Calculated properties

According to r2SCAN+D3(BJ), PtTeSe2S2 (P1) has a bulk modulus of 32 GPa.
According to SevenNet-l3i5 (machine-learned potential), V8Ga4B3C (R3m) has a bulk modulus of 138 GPa.